Simulation summary

2H-phase MoS2 (P63/mmc) with 1% Sb-for-S substitution (dopant concentration 3.7×10²⁰ cm⁻³), bulk layered crystal, periodic array of neutral dopants, at the undoped r2SCAN+rVV10 lattice, no spin-orbit coupling / LAK on r²SCAN+rVV10 geometries (remark: the same calculation in HSE06 missed its lab check) / hole optical effective mass along c from the rigid bands of the pristine host at equal carrier density: 0.886 m₀ / optical mass for E ⊥ c in the rigid-band model of the undoped crystal at matched hole density: 0.736 m₀
amorphous HfO2 between TaN(001) electrodes with 4.8 more O per nm², Hf atom (bonded to 5 O at 2.03 to 2.29 Å and 1 N at 2.14 Å; bonded to the added N; 3.0 Å into the amorphous HfO2 from the electrode's outer plane) at N on O's site (2.1 Å into the amorphous HfO2 from the electrode's outer plane) in a stack / LAK ΔSCF on r²SCAN geometries (remark: atoms' shifts narrowly missed their lab check; one small model of the interface; the stack has a lower, rebuilt form; includes a wider rearrangement of the stack; a final state screened by an electron from the metal, up to 1 eV under the poorly screened one; the oxide's binding energies are probably too high) / Hf 4f XPS binding energy difference (solid vs. Fermi level minus gas-phase HfF4 vs. vacuum level): -8.50 eV
adsorbed H atom on the Ru/Si-terminated RuSi(110) surface (CsCl-type lattice) pre-dosed with 8.2 Cl per nm², 0.97 nm² cell / optB88-vdW//rev-vdW-DF2 (remark: the same calculation in rev-vdW-DF2 missed its lab check on clean surfaces; the surface itself rearranges; the layer rearranges into a lower form than its reference; the search may have missed a lower arrangement of the layer) / E_form (ref. H2(g)): 0.16 eV / adsorption energy difference from the bare surface (positive if weaker): 0.35 eV
amorphous Ga-Zn-O with Ga:Zn = 5:1, Ga atom (bonded to 5 O; 2.48 Å from the defect) at an O vacancy holding two H (charge +2; as one H on metal and a hydroxyl; the missing O was bonded to 3 Ga; nearest metals Ga at 1.9 Å, Ga at 2.0 Å, Ga at 2.1 Å, Zn at 3.0 Å and Ga at 3.1 Å) / r²SCAN (remark: not checked against measurements; a learned potential made the glass; without the cell's charged background, about 0.2 eV higher per unit of positive charge; with the core hole its sign may differ) / Ga 1s binding energy shift in the initial-state approximation, relative to the Ga mean in the pristine film: -0.04 eV / change in the atom's initial-state Ga 1s binding energy on introducing the defect: 0.01 eV
one CO2 molecule on free-standing monolayer h-BN with a 16-atom hole (four rings, fused as in pyrene) whose 10 rim atoms each carry one H, the relaxed defect's two sides differ, and one is called the upper, in its physisorption well on the upper side / HSE06-D3(BJ) on r²SCAN+rVV10 geometries / calculated electronic bandgap at the Gamma point (periodic sheet, 122 atoms): 5.72 eV
ordered Hf0.5Zr0.5O2 [Pc], Mg(Hf)-F(O) complex, polar orthorhombic phase, Hf and Zr in alternate (001) planes, charge 0, spin 1/2, on the O site with 1 Hf and 2 Zr at a mean 2.11 Å, about C1 symmetry, nucleus: O with 1 Hf at 2.00 Å, 1 Zr at 2.10 Å and 1 Mg at 2.16 Å, 2.63 Å from the atom with the most spin / PBEsol on HSE06 geometries (remark: this charge is never the stable one) / isotropic part of the ¹⁷O hyperfine tensor: -9.17 MHz / ¹⁷O anisotropic hfi parameter (A∥ − a)/2: -18.0 MHz / ¹⁷O nuclear quadrupole coupling e²Qq/h: 0.00 MHz / net unpaired spin inside the atomic Voronoi polyhedron: 0.116 electrons
bilayer of α-In2Se3-type In2Te3 (fourfold side up) on α-In2Se3-type In2Te3 (fourfold side down) with its upper layer shifted 5/6 of the cell's long diagonal from AbBcA AbCcA stacking, sites lettered from the bottom, anions in capitals, AbBcA BcAaB is at 1/3 / r²SCAN+rVV10 (remark: not checked against measurements; a layer's own planes slip at some shifts, so it may keep its form only by symmetry) / E_rel (reference: AbBcA BcAaB stacking): 77.76 meV per unit cell / vdW gap d_vdW (atomic plane to atomic plane): 3.636 Å
reaction Ru(dmbd)(CO)3* → Ru(CO)3* + dmbd* on Ru(10-15) precovered with 5.9 O per nm², 1.69 nm² cell, dmbd: 2,3-dimethylbutadiene / rev-vdW-DF2 (remark: this method missed its lab check on clean surfaces' barriers; the layer rearranges into a higher form than its reference, and a lower one may exist; the search may have missed a lower arrangement of the layer; a lower path, on which other bonds change too, may exist; the clean surface was searched harder than the layer; DFT didn't follow the whole path; it binds differently on the clean surface) / transition-state energy relative to that on the clean surface, both referenced to the gas phase: 2.21 eV
bare Mo(110) surface, band of the antisymmetric stretch of H bonded to Mo and Si (mixed with the symmetric stretch of H bonded to Mo and Si; one mode per cell) at the reacting site after the step SiH3* → SiH2* + H* (earlier: SiH4 dissociates at its bond to H), 1.1 nm² cell / r²SCAN+rVV10 (remark: such values missed their lab check in r2SCAN+rVV10; the product may have lower forms) / harmonic vibrational wavenumber ν̃: 1046 cm⁻¹ / harmonic wavenumber ν̃ of the deuterated analogue (D instead of H): 752 cm⁻¹
CSi [F-43m], in compression along [111], other stresses relaxed / r²SCAN / compressive true stress σ_true at 12% compressive strain: 79.6 GPa / compressive true stress σ_true at 14% compressive strain: 93.5 GPa / compressive true stress σ_true at 16% compressive strain: 106.1 GPa / compressive true stress σ_true at 18% compressive strain: 117.3 GPa / compressive true stress σ_true at 20% compressive strain: 127.0 GPa / compressive true stress σ_true at 22% compressive strain: 134.2 GPa
tetragonal (P42/nmc) Hf0.5Zr0.5O2 with Al on 6.25% of the cation sites and H on 3.12% of the anion sites, stress-free, one quasi-random Hf15Zr15Al2O62H2 cell / r²SCAN (remark: not checked against measurements; the tetragonal cell is distorted, and is tetragonal only on average) / shortest edge length of the pseudo-cubic unit cell: 5.067 Å / intermediate pseudocubic lattice parameter: 5.068 Å / max(apc, bpc, cpc): 5.232 Å
Mo-substituted α-Ga2O3 (R-3c, 1.56% Mo on the Ga site, 6.5×10²⁰ cm⁻³), periodic array of neutral dopants, at the undoped r2SCAN lattice, no spin-orbit coupling / TASK on r²SCAN geometries (remark: not checked against measurements; other states lie between the host-like edges) / calculated Eg(doped) − Eg(undoped), taken between host-like band edges: 0.065 eV